Computed values

crystal & system & theory & remark & result \\
\hline
a-SiO$_2$ with a surface OH coverage of 4.1 per nm² & bis(ethylcyclopentadienyl)ruthenium adsorbed on a full inhibitor layer of bis(dimethylamino)dimethylsilane (bound by SiMe2(NMe2)2 + H* → SiC4H12N* + C2H7N; 2.1 per nm²), 1.45 nm² surface unit cell & transition-state theory on r2SCAN+rVV10 & not checked against measurements; one patch of a glass that a learned potential made; the slab has a lower form; with estimated vibrations & Arrhenius E$_a$ for molecular desorption at 250 °C 0.68 eV; lg(A/s⁻¹) for desorption of the undissociated molecule, T = 250 °C 18.2; log10 of the rate constant for non-dissociative desorption in s⁻¹ at 150 °C 10.2; log10 of the rate constant for non-dissociative desorption in s⁻¹ at 250 °C 11.7; log10 of the rate constant for non-dissociative desorption in s⁻¹ at 350 °C 12.8 \\
amorphous Si$_3$N$_4$ surface with 4.3 NH$_2$ nm⁻² and 4.3 NH nm⁻² & RuO4 adsorbed on a full inhibitor layer of hexafluoroacetylacetone (enol) (bound by Hhfac + NH2* → C5HO2F6* + NH3; 1.7 per nm²), 1.16 nm² surface unit cell & transition-state theory on HSE06-D3(BJ)//r2SCAN+rVV10 & not checked against measurements; one patch of a glass that a learned potential made; the slab has a lower form; with estimated vibrations & Arrhenius E$_a$ for molecular desorption at 250 °C 0.25 eV; log10 of the rate constant for non-dissociative desorption in s⁻¹ at 150 °C 12.4; log10 of the rate constant for non-dissociative desorption in s⁻¹ at 250 °C 13.0 \\
a-HfO$_2$ with a surface OH coverage of 6.7 per nm² & 1-hexene adsorbed, 1.19 nm² surface unit cell & transition-state theory on HSE06-D3(BJ)//r2SCAN+rVV10 & not checked against measurements; one patch of a glass that a learned potential made & Arrhenius E$_a$ for molecular desorption at 250 °C 0.92 eV; log10 of the rate constant for non-dissociative desorption in s⁻¹ at 150 °C 5.9; log10 of the rate constant for non-dissociative desorption in s⁻¹ at 250 °C 8.0; log10 of the rate constant for non-dissociative desorption in s⁻¹ at 350 °C 9.4; log10 of the rate constant for non-dissociative desorption in s⁻¹ at 450 °C 10.4 \\
amorphous WO$_3$ with 4.1 × 10¹⁴ OH/cm² (model of W native oxide) & (cyclopentadienyl)tris(dimethylamido)hafnium adsorbed, 1.46 nm² surface unit cell & transition-state theory on r2SCAN+rVV10 & not checked against measurements; one patch of a glass that a learned potential made & Arrhenius E$_a$ for molecular desorption at 250 °C 1.63 eV; lg(A/s⁻¹) for desorption of the undissociated molecule, T = 250 °C 21.6; log10 of the rate constant for non-dissociative desorption in s⁻¹ at 150 °C 2.1; log10 of the rate constant for non-dissociative desorption in s⁻¹ at 250 °C 5.8; log10 of the rate constant for non-dissociative desorption in s⁻¹ at 350 °C 8.3; log10 of the rate constant for non-dissociative desorption in s⁻¹ at 450 °C 10.1 \\
clean Ge(100)-p(2×2) with buckled dimers & Ge2H6 adsorbed, 1.28 nm² surface unit cell & transition-state theory on optB88-vdW//r2SCAN+rVV10 & not checked against measurements & Arrhenius E$_a$ for molecular desorption at 250 °C 0.51 eV; log10 of the rate constant for non-dissociative desorption in s⁻¹ at 150 °C 9.8; log10 of the rate constant for non-dissociative desorption in s⁻¹ at 250 °C 11.0; log10 of the rate constant for non-dissociative desorption in s⁻¹ at 350 °C 11.8; log10 of the rate constant for non-dissociative desorption in s⁻¹ at 450 °C 12.3 \\
amorphous-like RuO$_2$ layer on Ru(0001) with 3.8 surface OH per nm² (modelling Ru's native oxide) & (dimethylamino)trimethylsilane adsorbed, 1.57 nm² surface unit cell & transition-state theory on rev-vdW-DF2//r2SCAN+rVV10 & not checked against measurements; includes a change of the surface's moments; includes a rearrangement of the surface; its electronic state is in doubt; one patch of a glass that a learned potential made & Arrhenius E$_a$ for molecular desorption at 250 °C 1.15 eV; log10 of the rate constant for non-dissociative desorption in s⁻¹ at 150 °C 6.0; log10 of the rate constant for non-dissociative desorption in s⁻¹ at 250 °C 8.7; log10 of the rate constant for non-dissociative desorption in s⁻¹ at 350 °C 10.4; log10 of the rate constant for non-dissociative desorption in s⁻¹ at 450 °C 11.7 \\
bare C54-TiSi2(001) & ethanol adsorbed, 1.57 nm² cell & transition-state theory on rev-vdW-DF2//r2SCAN+rVV10 & not checked against measurements; the slab has a lower form & Arrhenius E$_a$ for molecular desorption at 250 °C 1.04 eV; log10 of the rate constant for non-dissociative desorption in s⁻¹ at 150 °C 3.8; log10 of the rate constant for non-dissociative desorption in s⁻¹ at 250 °C 6.2; log10 of the rate constant for non-dissociative desorption in s⁻¹ at 350 °C 7.8; log10 of the rate constant for non-dissociative desorption in s⁻¹ at 450 °C 8.9 \\
hydroxylated w-ZnO(0001) with 5.6 bridging OH nm⁻² & butanethiol adsorbed, 1.08 nm² surface unit cell & transition-state theory on rev-vdW-DF2//r2SCAN+rVV10 & not checked against measurements; includes a rearrangement of the surface; the polar slab has an unscreened field & Arrhenius E$_a$ for molecular desorption at 250 °C 0.54 eV; log10 of the rate constant for non-dissociative desorption in s⁻¹ at 150 °C 10.8; log10 of the rate constant for non-dissociative desorption in s⁻¹ at 250 °C 12.1; log10 of the rate constant for non-dissociative desorption in s⁻¹ at 350 °C 12.9 \\
hydroxylated monoclinic ZrO2(-111), with 4.5 bridging OH per nm² & bis(tert-butylimido)bis(dimethylamido)molybdenum adsorbed, 1.33 nm² cell & transition-state theory on rev-vdW-DF2//r2SCAN+rVV10 & not checked against measurements; includes a rearrangement of the surface & Arrhenius E$_a$ for molecular desorption at 250 °C 1.53 eV; log10 of the rate constant for non-dissociative desorption in s⁻¹ at 150 °C 6.3; log10 of the rate constant for non-dissociative desorption in s⁻¹ at 250 °C 9.8; log10 of the rate constant for non-dissociative desorption in s⁻¹ at 350 °C 12.1 \\
pristine Ru(0001) & bis(ethylcyclopentadienyl)ruthenium adsorbed on a full inhibitor layer of (dimethylamino)trimethylsilane (bound by SiMe3(NMe2) → SiC5H14N* + ½ H2; 1.9 per nm²), less one molecule per cell,, 1.57 nm² surface unit cell & transition-state theory on rev-vdW-DF2//r2SCAN+rVV10 & not checked against measurements; with estimated vibrations & Arrhenius E$_a$ for molecular desorption at 250 °C 0.88 eV; log10 of the rate constant for non-dissociative desorption in s⁻¹ at 150 °C 7.9; log10 of the rate constant for non-dissociative desorption in s⁻¹ at 250 °C 10.0; log10 of the rate constant for non-dissociative desorption in s⁻¹ at 350 °C 11.3 \\
pristine W(110) & (diethylamino)trimethylsilane adsorbed, 1.13 nm² surface unit cell & transition-state theory on rev-vdW-DF2//r2SCAN+rVV10 & this method missed its lab check on desorption & Arrhenius E$_a$ for molecular desorption at 250 °C 0.88 eV; log10 of the rate constant for non-dissociative desorption in s⁻¹ at 150 °C 8.5; log10 of the rate constant for non-dissociative desorption in s⁻¹ at 250 °C 10.5; log10 of the rate constant for non-dissociative desorption in s⁻¹ at 350 °C 11.9; log10 of the rate constant for non-dissociative desorption in s⁻¹ at 450 °C 12.8 \\
a-Al$_2$O$_3$ with a surface OH coverage of 7.2 per nm² & Mo(CO)6 adsorbed on a full inhibitor layer of acetic acid (bound by AcOH + OH* → C2H3O2* + H2O; 5.4 per nm²), 1.11 nm² surface unit cell & transition-state theory on HSE06-D3(BJ)//r2SCAN+rVV10 & not checked against measurements; one patch of a glass that a learned potential made; the reference layer relaxed to a lower form; the slab has a lower form; with estimated vibrations & Arrhenius E$_a$ for molecular desorption at 250 °C 0.44 eV; log10 of the rate constant for non-dissociative desorption in s⁻¹ at 150 °C 11.2; log10 of the rate constant for non-dissociative desorption in s⁻¹ at 250 °C 12.2; log10 of the rate constant for non-dissociative desorption in s⁻¹ at 350 °C 12.9 \\
pristine TiN(100) & bis(ethylcyclopentadienyl)ruthenium adsorbed on a full inhibitor layer of butylamine (bound by BuNH2 → C4H10N* + ½ H2; 5.6 per nm²), less one molecule per cell,, 1.78 nm² surface unit cell & transition-state theory on r2SCAN+rVV10 & not checked against measurements; with estimated vibrations & Arrhenius E$_a$ for molecular desorption at 250 °C 0.78 eV; lg(A/s⁻¹) for desorption of the undissociated molecule, T = 250 °C 18.2; log10 of the rate constant for non-dissociative desorption in s⁻¹ at 150 °C 8.9; log10 of the rate constant for non-dissociative desorption in s⁻¹ at 250 °C 10.7; log10 of the rate constant for non-dissociative desorption in s⁻¹ at 350 °C 11.9 \\
a-Ta$_2$O$_5$ with a surface OH coverage of 4.7 per nm² & MoCl5 adsorbed on a full inhibitor layer of aniline (bound by aniline + OH* → C6H6N* + H2O; 3.9 per nm²), 1.27 nm² surface unit cell & transition-state theory on rev-vdW-DF2//r2SCAN+rVV10 & not checked against measurements; its electronic state is in doubt; one patch of a glass that a learned potential made; the adsorbed precursor is ionized, so this holds only at about one per cell; the slab has a lower form; with estimated vibrations & Arrhenius E$_a$ for molecular desorption at 400 °C 0.55 eV; log10 of the rate constant for non-dissociative desorption in s⁻¹ at 250 °C 11.1; log10 of the rate constant for non-dissociative desorption in s⁻¹ at 400 °C 12.3; log10 of the rate constant for non-dissociative desorption in s⁻¹ at 550 °C 13.0 \\
pristine Co(0001) & MoOCl4 adsorbed, 0.84 nm² surface unit cell & transition-state theory on optB88-vdW//r2SCAN+rVV10 & not checked against measurements; the adsorbed molecule has a nearly broken bond & Arrhenius E$_a$ for molecular desorption at 250 °C 3.35 eV; log10 of the rate constant for non-dissociative desorption in s⁻¹ at 150 °C -22.8; log10 of the rate constant for non-dissociative desorption in s⁻¹ at 250 °C -15.1; log10 of the rate constant for non-dissociative desorption in s⁻¹ at 350 °C -10.0; log10 of the rate constant for non-dissociative desorption in s⁻¹ at 450 °C -6.3 \\
AlN(0001) with 3/4 ML NH$_2$ and 1/4 ML NH$_3$ on the top-layer Al atoms & dimethylbis(methylcyclopentadienyl)hafnium adsorbed, 1.00 nm² surface unit cell & transition-state theory on r2SCAN+rVV10 & not checked against measurements; the polar slab has an unscreened field & Arrhenius E$_a$ for molecular desorption at 250 °C 0.63 eV; lg(A/s⁻¹) for desorption of the undissociated molecule, T = 250 °C 17.4; log10 of the rate constant for non-dissociative desorption in s⁻¹ at 150 °C 9.9; log10 of the rate constant for non-dissociative desorption in s⁻¹ at 250 °C 11.3; log10 of the rate constant for non-dissociative desorption in s⁻¹ at 350 °C 12.3; log10 of the rate constant for non-dissociative desorption in s⁻¹ at 450 °C 13.0 \\
a-TiO$_2$ with a surface OH coverage of 4.1 per nm² & tricarbonyl(trimethylenemethane)ruthenium adsorbed on a full inhibitor layer of 3-hexyne (bound by hexyne + H* → C6H11*; 2.7 per nm²), less one molecule per cell,, 1.46 nm² surface unit cell & transition-state theory on HSE06-D3(BJ)//r2SCAN+rVV10 & not checked against measurements; one patch of a glass that a learned potential made; with estimated vibrations & Arrhenius E$_a$ for molecular desorption at 250 °C 0.63 eV; log10 of the rate constant for non-dissociative desorption in s⁻¹ at 150 °C 10.1; log10 of the rate constant for non-dissociative desorption in s⁻¹ at 250 °C 11.5; log10 of the rate constant for non-dissociative desorption in s⁻¹ at 350 °C 12.5 \\
pristine Mo(110) & benzoic acid adsorbed, 1.12 nm² surface unit cell & transition-state theory on rev-vdW-DF2//r2SCAN+rVV10 & this method missed its lab check on desorption & Arrhenius E$_a$ for molecular desorption at 250 °C 3.84 eV; log10 of the rate constant for non-dissociative desorption in s⁻¹ at 150 °C -25.9; log10 of the rate constant for non-dissociative desorption in s⁻¹ at 250 °C -17.1; log10 of the rate constant for non-dissociative desorption in s⁻¹ at 350 °C -11.2; log10 of the rate constant for non-dissociative desorption in s⁻¹ at 450 °C -6.9 \\
wurtzite CoO(0001) with 5.7 bridging OH per nm² (a model of native cobalt oxide) & acetic acid adsorbed, 1.40 nm² surface unit cell & transition-state theory on r2SCAN+rVV10 & not checked against measurements & Arrhenius E$_a$ for molecular desorption at 250 °C 0.76 eV; lg(A/s⁻¹) for desorption of the undissociated molecule, T = 250 °C 17.3; log10 of the rate constant for non-dissociative desorption in s⁻¹ at 150 °C 8.3; log10 of the rate constant for non-dissociative desorption in s⁻¹ at 250 °C 10.1; log10 of the rate constant for non-dissociative desorption in s⁻¹ at 350 °C 11.2; log10 of the rate constant for non-dissociative desorption in s⁻¹ at 450 °C 12.0 \\
bare Cu(111) & tetrakis(dimethylamido)hafnium adsorbed on a full inhibitor layer of (dimethylamino)dimethyl(octyl)silane (bound by SiMe2(nOct)(NMe2) → SiC12H28N* + ½ H2; 1.3 per nm²), less one molecule per cell,, 1.48 nm² cell & transition-state theory on rev-vdW-DF2//r2SCAN+rVV10 & not checked against measurements; with estimated vibrations & Arrhenius E$_a$ for molecular desorption at 250 °C 1.09 eV; log10 of the rate constant for non-dissociative desorption in s⁻¹ at 150 °C 9.3; log10 of the rate constant for non-dissociative desorption in s⁻¹ at 250 °C 11.8 \\
pristine Pt(111) & MoO2Cl2 adsorbed on a full inhibitor layer of aniline (bound by aniline → aniline*; 1.8 per nm²), 1.67 nm² surface unit cell & transition-state theory on rev-vdW-DF2//r2SCAN+rVV10 & not checked against measurements; with estimated vibrations & Arrhenius E$_a$ for molecular desorption at 400 °C 1.03 eV; log10 of the rate constant for non-dissociative desorption in s⁻¹ at 250 °C 7.4; log10 of the rate constant for non-dissociative desorption in s⁻¹ at 400 °C 9.7; log10 of the rate constant for non-dissociative desorption in s⁻¹ at 550 °C 11.1 \\